Compound, Symmetry, System, Functional, Remark, Result
CsSe2V, "C2/c, no. 15", -, DFT-PBEsol, without LO-TO splitting, highest zone-center phonon frequency 358 cm-1
GaSb3Ti2, "P-4m2, no. 115", -, PET-OMAD-S (machine-learned potential), -, bulk modulus 97 GPa
Pb4S3Se2Sn, "Imm2, no. 44", -, TASK, doubtful, hole mass (harmonic mean over directions) 0.159 m_e
Mg2O3Zn, "Immm, no. 71", +2.4% shear strain between [010] and [100], DFT-HSE06, -, computed smallest direct gap 5.269 eV